Calculated properties

## In8Ga3 [C2/m]
r²SCAN results
remark: elastically unstable
volumetric mass density: 6.76 g cm⁻³